Simulation summary

A complex of an oxygen monovacancy and a calcium dopant on an aluminum site (VO–CaAl) in alpha-alumina (q = +2, S = 1/2, approximately C1 symmetry) was studied in HSE06, where its net spin on all the Al atoms equals -0.02 electrons, its net spin on all the Ca atoms equals 0.00 electrons and its net spin on all the O atoms equals 1.02 electrons. Within RPBE//r2SCAN+rVV10, the reaction O-Co(acac)2* + H2O → O-Co(OH)(acac)* + Hacac (co-reactant's ligand exchange; following O-H* + Co(acac)3 → O-Co(acac)2* + Hacac; the grafted Co is bonded to one O and one OH of the surface) on α-cristobalite SiO2(101) with 4.9 single silanols per nm² (1.63 nm² cell) (remark: not checked against measurements; a structure isn't fully relaxed) is found to have an adsorption energy before reaction (negative if bound) of -0.54 eV, a reaction energy (from the separated reactants to the separated products, at the best site found) of 0.54 eV and a reaction energy (from the separated reactants to the adsorbed products, before desorption) of 0.61 eV. Within r2SCAN ΔSCF on HSE06 geometries, an added O atom (bonded to 2 Si at 1.62 to 1.65 Å with an angle of 131°; 0.1 Å into the Si from the interface) at interstitial O (charge 0; 0.1 Å into the Si from the interface) in a stack of SiO2/Si(001) under 1.5% biaxial compressive strain (remark: atoms' shifts narrowly missed their lab check; one small model of the interface; includes this model's interface dipole) is found to have a core-level O 1s binding-energy shift (relative to the mean line inside the amorphous SiO2 without the defect) of -1.05 eV. Within rev-vdW-DF2, the band of the rock of CH3 bonded to Ga and Mo (the lower in wavenumber of 2 such; one mode per cell) at the reacting site after the step GaMe3 → GaMe2* + Me* on bare Mo(110) (1.1 nm² cell) (remark: such values missed their lab check in r2SCAN+rVV10; the product may have lower forms) is found to have a harmonic wavenumber of 562 cm-1. the aqueous cleavage of the Si-N bond of Si(OSi(OH)3)(OH)2-NHSiH3 (a cluster model of nitride with silica on it) by F⁻ with NH4⁺ (associative mechanism, 3 additional explicit waters, preformed etchant complex at 1 mol/L) was studied in ωB97M-V/C-PCM//B3LYP-D4 (remark: this method missed its lab check), where its Gibbs energy of the product complex relative to the separated reactants (25 °C) equals -15.6 kJ/mol. C-doped cubic BN (F-43m) with 1.56% of the B sites substituted (1.3×10²¹ cm⁻³) (ordered doping, neutral 3m-symmetry centers, lattice parameters constrained to undoped r2SCAN values, excluding spin-orbit coupling) was studied in r2SCAN (remark: not checked against measurements), where its mean energy of the minority-spin C p level in the conduction band (above the valence band edge) equals 5.30 eV, its bottom of the minority-spin C p level in the conduction band (above the valence band edge) equals 5.08 eV, its top of the minority-spin C p level in the conduction band (above the valence band edge) equals 5.43 eV, its filling of the minority-spin C p level in the conduction band equals 0.0 % and its share on C of the minority-spin C p level in the conduction band equals 36 %. Within rev-vdW-DF2, an ordered monolayer of the alcohol C12H26O (R-OH → RO* + ½ H2, R = dodecyl) on bare (111)-oriented iridium surface (packing density 3.93 molecules/nm², 1 per supercell) (remark: this kind of calculation missed its lab check; such changes were mostly too negative) is found to have a change in work function on coating of -1.29 eV. Within RPBE on r2SCAN geometries, Cd migration by the vacancy mechanism in Ni2Al3 (space group P-3m1) (on Al's site, paired with a vacancy of Al) (remark: not checked against measurements; an upper bound; activation energies built on it missed their lab check) is found to have a migration barrier (within the (001) plane) of 0.99 eV, a upper bound on the migration barrier (in all three dimensions) of 1.41 eV and a top of the highest hop in which the guest moves (above the lowest guest-vacancy pair) of 0.48 eV. Within RPBE//r2SCAN+rVV10, the etch step HF(g) → F (on 3 Ni) + H (on 3 Ni) (HF breaking its H-F bond) on uncovered Ni(111) surface (0.83 nm² slab cell) (remark: not checked against measurements) is found to have an activation barrier (from the adsorbed state) of 0.63 eV, a transition-state energy (relative to the separated reactants) of 0.76 eV, a reverse barrier of 0.91 eV and an overall barrier (largest rise from any state to a later one) of 0.76 eV. Within RPBE + transition-state theory with a kT/h prefactor, a threefold-coordinated Si atom with one dangling bond and three C neighbours, near the interface between SiO2 and 4H-SiC(11-20) (0.8 Å into the 4H-SiC from interface 1, total charge 0, reaction: Si-H + H′2 → Si-H′ + HH′) (remark: one path at one site in one model; an end point may not be fully relaxed; the path dips below its end; the products have a lower arrangement; the same calculation in HSE06 missed its lab check) is found to have a log10 of the zero-point-corrected reverse rate per second (at 125 °C) of -17.8 and a log10 of the zero-point-corrected reverse rate per second (at 400 °C) of -5.0. Within r2SCAN+rVV10, a Cl atom (bonded to 3 Pt of the surface; one of 2 alike) of reacted Cl2 (split into 2 × Cl (on Pt)) on bare (111)-oriented platinum surface (adsorption density 0.94 nm⁻²) (remark: other products may be lower) is found to have a shortest bond length Cl-Pt (to the surface) of 2.46 Å, a longest bond length Cl-Pt (to the surface) of 2.49 Å and a height above the adsorbate-free surface's top heavy atom of 1.8 Å. the gas-phase protolysis Al(CH3)3 + CH3CH2OH → Al(CH3CH2O)(CH3)2 + CH4 was studied in r2SCAN-D4//ωB97X-D3(BJ) (remark: the same calculation in ωB97M-V missed its lab check on activation energies), where its activation enthalpy at 298 K (from separated reactants, singlet path) equals -41.5 kJ/mol. Within PBE0-D3(BJ) on r2SCAN+rVV10 geometries, the reaction Nb-O + NH3 → Nb-NH2 + H-O of one molecule with one Nb-O bond in amorphous Nb2O5 (at one 2 Å bond picked as typical, with the attacked Nb bonded to 6 O, and the leaving O to 2 Nb at an angle of 148° to the bond) (remark: barely checked against measurements; a learned potential made the glass; other bonds change too; probably about 0.2 eV too low, to judge by coupled cluster on molecules; the search is unsure in glasses with a metal; the attacked bond doesn't fully break) is found to have a transition-state energy (relative to the free gas and the empty glass) of 1.53 eV. Within PBE0-D3(BJ) on r2SCAN+rVV10 geometries, the reaction Zr-O + HCl → Zr-Cl + H-O of one molecule with one Zr-O bond in amorphous Zr2Al2O7 (at one 2.32 Å bond picked as typical, with the attacked Zr bonded to 8 O, and the leaving O to 2 Al and 2 Zr at angles of 95°, 97° and 107° to the bond) (remark: a learned potential made the glass) is found to have a computed gap of the cell at Γ (before the molecule comes) of 6.20 eV. Within DD-PBE0 on HSE06 geometries, N on O's site next to Zn on Ga's site in β-Ga2O3 (space group C2/m) (charge +2, spin 1, on the Ga site with 4 O at a mean 1.84 Å and the O site with 3 Ga at a mean 1.91 Å, about C1 symmetry, nucleus: O with 1 N at 1.27 Å and 1 Ga at 2.05 Å, 1.27 Å from the atom with the most spin) (remark: the ground state is unsure) is found to have an isotropic ¹⁷O hyperfine coupling a of -22.0 MHz, an axial ¹⁷O hyperfine coupling b (A∥ = a + 2b) of 19.4 MHz, a quadrupole coupling eQVzz/h of ¹⁷O of -8.53 MHz and a net spin on the atom (in its Voronoi cell) of 0.427 electrons. An N atom (bonded to 2 C and Si, and to Si of the surface) of intact adsorbed SiMe3(NMe2) on bare 4H-polytype SiC(11-20) (adsorption density 0.93 nm⁻²) was studied in r2SCAN on r2SCAN+rVV10 geometries (remark: at best metastable, as a reacted form is lower), where its Bader charge of N (ground state) equals -1.58 e, its Bader charge of N (with the core hole, counting its charge) equals -1.37 e and its adsorbate's gain of Bader electrons with the core hole (which overstates the charge transfer) equals 0.20. Within r2SCAN+rVV10, a gain peak (mostly the C-H stretch of CH3 bonded to N; the 3rd highest in wavenumber of 3 such) in the infrared difference spectrum (after less before, reacting groups only, field normal to the surface, 20 cm-1 line width) of the step SiMe3* → SiMe2* + Me* (earlier: SiMe3(NMe2) dissociates at its bond to NMe2) on Ru(0001) with no preadsorbed species (1.0 nm² per periodic cell) (remark: such values missed their lab check in r2SCAN+rVV10; the product may have lower forms) is found to have a harmonic wavenumber of 2789 cm-1. Within HSE06 on r2SCAN geometries, a Ga atom (bonded to 4 O; 3.68 Å from the defect) at an O vacancy holding one H (charge -1; as H on metal; the missing O was bonded to 3 In; nearest metals In at 1.8 Å, In at 2.3 Å, In at 2.5 Å, Zn at 2.9 Å and Ga at 3.0 Å) in In-Ga-Zn oxide (amorphous, 2:3:1 metal atomic ratio) (remark: such values missed their lab check; a learned potential made the glass; metals trap two of the electrons, and in HSE06 such forms are almost never as stable as charge +1) is found to have a quadrupole coupling C_Q of ⁷¹Ga of -10.2 MHz. A complex of interstitial carbon and a substitutional aluminum impurity (C_i–Al_C) in cubic diamond (carbon) (charge 0, spin 1/2, about C1 symmetry, nucleus: C with 4 C at 1.33 to 1.48 Å, part of the defect, 1.33 Å from the atom with the most spin) was studied in DD-PBE0 on HSE06 geometries, where its isotropic ¹³C hyperfine coupling a equals -21.7 MHz, its axial ¹³C hyperfine coupling b (A∥ = a + 2b) equals -2.99 MHz and its net spin on the atom (in its Voronoi cell) equals 0.008 electrons. Within r2SCAN+rVV10, a Cl atom (bonded to B; accepting 2 H bonds from O; one of 3 alike) of intact adsorbed BCl3 on AlN(0001) surface with 3/4 of the topmost Al atoms terminated by OH and the remaining 1/4 by H2O (adsorption density 1.00 nm⁻²) (remark: the slab has an unscreened polarization field; the surface is metastable, as it has a lower form; a bond of the surface opens) is found to have a bond length Cl-B of 1.91 Å, a shortest hydrogen-bond length from H to its acceptor (accepted from O) of 2.15 Å and a height above the adsorbate-free surface's top heavy atom of 2.2 Å. Within ωB97M-V/SMD//B3LYP-D4, the reaction of HF with Ti(OH)3–OTi(OH)3 (model compound for TiO2) that cleaves the Ti–O linkage in aqueous solution (3 additional explicit water molecules, 1 M etchant, pathway in which the metal first binds the incoming group) (remark: this method missed its lab check; includes the metal's uptake of water; the metal may hold too few waters; forms with a further bridge, which can be much lower, were left out) is found to have a Gibbs energy of the reactant complex relative to the separated reactants (25 °C) of -7.7 kJ/mol, a Gibbs energy of the first transition state relative to the separated reactants (Ti-F forms and H transfer, 25 °C) of 6.5 kJ/mol, a Gibbs energy of the intermediate relative to the separated reactants (with the bond whole and a new group other than water on the metal, 25 °C) of -42.9 kJ/mol, a Gibbs energy of the second transition state relative to the separated reactants (Ti-O breaks, 25 °C) of 1.6 kJ/mol and a Gibbs energy of the product complex relative to the separated reactants (25 °C) of -4.6 kJ/mol. gaseous CoFCl(tmeda)⁺ (quintet, cation of: chlorofluoro(tetramethylethylenediamine)cobalt) was studied in ωB97M-V//ωB97X-D3(BJ), where its electronic energy of the triplet relative to the quintet equals 0.42 eV. Within r2SCAN-D4/SMD//B3LYP-D4, aqueous-phase H2PO4⁻ attack cleaving the Ti–N linkage of the Ti(OH)3-NHTi(OH)3 cluster representing an oxidized titanium nitride surface (3 additional explicit water molecules, 1 M etchant, pathway in which the metal first binds the incoming group) (remark: this method missed its lab check; a lower path may exist; another path, with a much lower barrier, may be taken instead; the metal has fewer neighbors than in many solids, so may react far more easily than its film; the metal may hold too few waters; ωB97M-V's barriers on metals are below measured ones; forms with a further bridge, which can be much lower, were left out) is found to have a Gibbs energy barrier at 25 °C (largest rise from the reactants or any minimum reached first) of 30.2 kJ/mol and a log10 of the Eyring rate per bond in s⁻¹ (25 °C, 1 mol/L of etchant) of 7.5. A Ga atom (bonded to 4 O; 3.98 Å from the defect) at an O vacancy (charge +2; the missing O was bonded to 1 Ga and 2 Zn; nearest metals Zn at 1.7 Å, Ga at 2.6 Å, Zn at 3.1 Å, Zn at 3.2 Å and Ga at 3.3 Å) in a-Ga-Zn-O (cation ratio Ga:Zn = 1:2) was studied in LAK on r2SCAN geometries (remark: such values missed their lab check; a learned potential made the glass), where its quadrupole coupling C_Q of ⁷¹Ga equals 13.6 MHz. The reaction SiH3* + H* → SiH2* + H2(g) (elimination from an adsorbed fragment; the group's H leaves with the other site's H) at neighbouring atoms of two dimers in one row (Ge-SiH3 and Ge-H) on otherwise H-terminated Ge(001)-(2×1) (in-plane supercell area 2.56 nm²) was studied in transition-state theory on RPBE//r2SCAN+rVV10 (remark: not checked against measurements), where its log10 of the rate constant of crossing the barrier in s⁻¹ (300 °C) equals -4.1, its log10 of the rate constant of crossing the barrier in s⁻¹ (400 °C) equals -1.3 and its log10 of the rate constant of crossing the barrier in s⁻¹ (500 °C) equals 0.9. An O atom (of a hydroxyl; neighbours Zn at 2.01 Å (which has 4 O), Zn at 2.13 Å (4 O), In at 2.28 Å (5 O); H at 1.031 Å; 1.03 Å from the defect) at interstitial H (charge -1; as a hydroxyl; nearest metals Zn at 2.3 Å, In at 2.5 Å, Zn at 2.5 Å, In at 2.7 Å and In at 3.0 Å) in In-Ga-Zn oxide (amorphous, 3:1:1 metal atomic ratio) was studied in LAK ΔSCF on r2SCAN geometries (remark: a learned potential made the glass; metals trap two of the electrons, and in HSE06 such forms are almost never as stable as charge +1; without the cell's charged background, about 0.2 eV higher per unit of positive charge), where its core-level O 1s binding-energy shift (relative to its element's mean in the defect-free film) equals 0.66 eV. MgZnO2 (Pmc21) with Si replacing 12.5% of the Mg atoms, i.e. 2.6×10²¹ Si atoms per cm³ (ordered alloy, periodic array of neutral dopants, at the undoped r2SCAN lattice, site symmetry m) was studied in r2SCAN (remark: not checked against measurements), where its mean nearest-neighbor distance of Si equals 1.662 Å, its shortest nearest-neighbor distance of Si equals 1.661 Å, its longest nearest-neighbor distance of Si equals 1.663 Å, its displacement of Si from the lattice site equals 0.03 Å and its mean nearest-neighbor distance of the replaced atom in the undoped host equals 1.964 Å. Within transition-state theory on r2SCAN+rVV10, the reaction Hf-O + NH3 → Hf-NH2 + H-O of one molecule with one Hf-O bond in a-Hf2Si2O5N2 (at one 2.24 Å bond chosen for a low-lying TS, where the attacked Hf has 6 O neighbors and the leaving O has 1 Si and 2 Hf, at 98° and 142° to the bond) (remark: not checked against measurements; a learned potential made the glass; other bonds change too; the search is unsure in glasses with a metal; includes a lasting rearrangement of the glass; no tunnelling or back reaction) is found to have a log10 of the rate per bond in s⁻¹ (in equilibrium with the gas at 1 bar, 400 °C) of 7.0 and a log10 of the rate per bond in s⁻¹ (in equilibrium with the gas at 1 bar, 900 °C) of 6.0. the reaction CH3CH2I* → CH2CH2I* + H* on Rh(111) precovered with 3.0 PF3 per nm² (1.01 nm² cell) was studied in RPBE//rev-vdW-DF2 (remark: not checked against measurements; an adsorbed state may be short-lived), where its reaction energy (each species adsorbed separately) equals 0.96 eV. the aqueous-phase hydrolysis of the Ti-O linkage by H3O⁺ in the Ti(OH)3-OTi(OH)3 cluster representing TiO2 (no added explicit waters, c(etchant) = 1 mol dm⁻³, via hydrolysis) was studied in ωB97M-V/C-PCM//B3LYP-D4 (remark: this method missed its lab check; includes the metal's uptake of water; the metal may hold too few waters; with so few waters the separated reactants lie too high, so the etchant seems too reactive; forms with a further bridge, which can be much lower, were left out), where its Gibbs energy of the reactant complex relative to the separated reactants (25 °C) equals -67.9 kJ/mol, its Gibbs energy of the transition state relative to the separated reactants (Ti-O breaks and H transfer, 25 °C) equals -3.8 kJ/mol and its Gibbs energy of the product complex relative to the separated reactants (25 °C) equals 1.0 kJ/mol. Within r2SCAN ΔSCF on r2SCAN+rVV10 geometries, a surface O atom (bonded to Ti, and to Al of the adsorbate; accepting an H bond from O; 0.1 Å below the adsorbate-free surface's top heavy atom) beside the adsorbed product of the step O-H* + AlMe3 → O-AlMe2* + CH4 on anatase TiO2(001) hydroxylated to 4.7 terminal OH groups/nm² (adsorption density 0.78 nm⁻²) (remark: its lab check passed, but had no case like this; the real surface's full reconstruction is left out; the product may have lower forms) is found to have a core-level O 1s binding energy (from the vacuum level of the adsorbate-free surface, calibrated to one measured line) of 535.60 eV, a core-level O 1s binding-energy shift (relative to the substrate's own line) of -0.05 eV, an initial-state part of the O 1s shift (relative to the substrate's own line) of -0.64 eV and a final-state (screening) part of the O 1s shift (relative to the substrate's own line) of 0.59 eV. O_i in the interfacial region of HfO2 on Si(001) (0.7 Å into the Si from interface 1, the upper (001) face of Si against HfO2, bonded to 2 Hf + 1 Si at charge 0, bonded to 3 Hf at charge -2) was studied in HSE06 (remark: one site in one model; its rebonding leaves an atom further out short of a bond; its depth differs with its charge; this method missed its lab check), where its isotropic Si-29 hyperfine coupling of the atom with the most spin (charge state -1) equals -226.5 MHz.